{"compound": "singly coordinated O with a dangling bond, bonded to one Si, near the SiO2/Si(001) interface, interface model 3", "system": "5.3 Å into the amorphous SiO2 from interface 1, total charge 0, reaction: O-H + H′2 → O-H′ + HH′", "method": "r²SCAN", "remark": "one path at one site in one model; the products have a lower arrangement; only H's modes are counted; the same calculation in HSE06 missed its lab check", "vibrational zero-point term in the forward activation barrier for ¹H [eV]": -0.061, "zero-point correction to the forward migration or reaction barrier for ²H [eV]": -0.043, "ZPE(transition state) − ZPE(final state) for hydrogen [eV]": -0.033, "ΔZPE‡_rev (D) [eV]": -0.023, "reaction ZPE change, products minus reactants, with ¹H [eV]": -0.028, "difference in zero-point energy between products and reactants, with deuterium [eV]": -0.020}